Computed values

* Pd4Te (Fdd2): DFT-r2SCAN bulk modulus 136 GPa
* K9Hg5TlTe5 (I-4): r2SCAN+rVV10 bulk modulus 20 GPa
* MnGe16MoSi6O48 (P1): DFT-r2SCAN bulk modulus 38 GPa
* O8Sn7 (P21/c): DFT-r2SCAN bulk modulus 31 GPa
* Co2N (Pnnm): DFT-r2SCAN bulk modulus 199 GPa
* LaNaO4V (P4/nmm): DFT-r2SCAN bulk modulus 123 GPa
* CoRhGa2 (Fm-3m): DFT-r2SCAN bulk modulus 187 GPa
* CsNaLiSb (Pmn21): r2SCAN+rVV10 bulk modulus 14 GPa